Calculated properties

Task: estimate the DFT-HSE06 result for the (001) surface of Au2Al (Pnma) (8.9 Å film) (remark: doubtful).
Answer: electronic DOS in a window of about ±0.2 eV centered on the Fermi energy 0.346 states/eV per atom

Task: estimate the DFT-PBEsol result for a neutral magnesium vacancy (site 1 of 2) in Mg2HfSnO6 (R3, no. 146) (40-atom cell).
Answer: theoretical maximum gap around the Fermi energy 3.721 eV and theoretical gap between the highest occupied and lowest unoccupied levels 0.000 eV

Q: What does BLYP give for the (11-20) surface plane of ScNbC2 (P6_3/mmc, no. 194) (4.8 Å film)?
A: The theoretical bandgap is 0.00 eV.

Task: estimate the DFT-r2SCAN result for a neutral Ti-on-W antisite (next to 8 W) in TiW3 (Fm-3m) (32-atom cell).
Answer: average outward displacement of the defect's nearest neighbors 0.025 angstrom and largest atomic shift in the host crystal 0.025 angstrom

Task: estimate the DFT-r2SCAN result for a neutral silver vacancy in AgCu2 (I4/mmm, no. 139) (27-atom cell).
Answer: average outward displacement of the defect's nearest neighbors -0.045 angstrom and largest atomic shift in the host crystal 0.112 angstrom

Q: What does DFT-r2SCAN give for the (101) surface plane of Ti5AlPb2 (I4/mcm, no. 140) (9.3 Å film)?
A: The surface energy is 1.61 J m⁻².

Q: What does PET-MAD-S 1.6 (machine-learned potential) give for a neutral cadmium vacancy (next to 3 S and 1 Te) in ordered Cd0.4Hg0.6S0.2Te0.8 (Cm, no. 8) (30-atom cell, from the pure elements)?
A: The defect formation enthalpy ΔHf is 2.59 eV.

Task: estimate the r2SCAN+D3(BJ) result for a neutral Ba vacancy in Ba6Pt2Au (P-31m) (27-atom cell, from the pure elements).
Answer: defect formation enthalpy ΔHf 2.16 eV

Task: estimate the SevenNet-0 (machine-learned potential) result for TaAgPt3 (Cm, no. 8).
Answer: VRH shear modulus G 42.97 GPa, E_Hill 120.7 GPa, max. Γ phonon freq. (computed cell) 156.9 cm-1, TaAg4–TaPt4 mixing energy (I4/m endmembers as reference) -53.03 meV atom⁻¹, Poisson's ratio (Hill) 0.404 and longitudinal acoustic velocity (polycrystalline average) 3.873 km s⁻¹

Task: estimate the DFT-HSE06 result for a substitutional iodine impurity at the tellurium site (next to 1 Pd, 2 Pt and 1 Se) in PtPdTe2Se2 (Pc, no. 7) (1 in 8).
Answer: theoretical gap between the highest occupied and lowest unoccupied levels 0.000 eV

Task: estimate the DFT (LDA) result for the (110) surface plane of La2YCu3O6 (C2/m, no. 12) (7.2 Å film).
Answer: theoretical bandgap 2.33 eV

Task: estimate the PET-OMat-S (machine-learned potential) result for a neutral Pt vacancy in Sr2PtAl (R3m) (28-atom cell, from the pure elements).
Answer: defect formation enthalpy ΔHf 3.16 eV